First-principles data

TPSS predicts that neutral Hᵢ in MnS in R-3m (28-atom cell, Mn-rich) (remark: doubtful: it includes the strain energy of another functional's geometry) has a defect formation energy of 1.80 eV.